{"formula": "LaY2In", "sg": "I-4m2", "xc": "PBEsol", "elastic constant C13 [GPa]": 32.72, "elastic constant C33 [GPa]": 76.88, "elastic constant C44 [GPa]": 31.88, "Poisson's ratio (Hill average)": 0.261, "longitudinal speed of sound in a polycrystal [km/s]": 3.649, "transverse speed of sound in a polycrystal [km/s]": 2.076}
{"formula": "NpAsTe(1 0 0) slab", "sg": "P4/nmm, no. 129", "case": "8.1 Å film", "xc": "r2SCAN", "remark": "doubtful: the cell isn't fully relaxed", "calculated band gap [eV]": 0.00}
{"formula": "NaCuMnSe2", "sg": "Cm, no. 8", "case": "neutral selenium antisite on the copper site, 30-atom cell, from the pure elements", "xc": "PBEsol", "defect formation energy [eV]": 1.19}
{"formula": "HgTeCl", "sg": "P-1", "case": "sheet, 4 layers", "xc": "LDA", "calculated band gap [eV]": 0.65}
{"formula": "Bi2O2Te", "sg": "I4/mmm", "case": "Sb substituting for Te, 1 in 5", "xc": "PBEsol", "substitution energy [eV]": 1.37}
{"formula": "Sn5Se6", "sg": "C2/m", "xc": "HISS", "calculated band gap [eV]": 0.00}
{"formula": "YPtCuGa2", "sg": "P4/nmm, no. 129", "case": "scandium at the yttrium position, 1 in 6", "xc": "PET-OMAD-S (machine-learned potential)", "remark": "doubtful: it relaxed to a cell whose proportions differ from the given one's by over 8%", "substitution energy [eV]": 0.57}
{"formula": "Hf3Zr13W2P18", "sg": "C2", "case": "far pair", "xc": "HSE06", "density of states within about 0.4 eV of the Fermi level [states/eV per atom]": 0.447}
{"formula": "ZrNiGe(0 1 0) slab", "sg": "Pnma, no. 62", "case": "3.9 Å film", "xc": "r2SCAN+rVV10", "surface energy [J/m²]": 2.24}
{"formula": "CdZn2Se2Te(11-20) slab", "sg": "P3m1, no. 156", "case": "6.3 Å film", "xc": "r2SCAN", "electron affinity [eV]": 3.66}
{"formula": "UMoC2", "sg": "Pnma", "case": "(001) surface, 11.0 Å film", "xc": "r2SCAN+D3(BJ)-ATM", "density of states within about 0.2 eV of the Fermi level [states/eV per atom]": 1.031}
{"formula": "CuBSSe", "sg": "I2_12_12_1, no. 24", "xc": "r2SCAN", "elastic Debye temperature [K]": 459.8}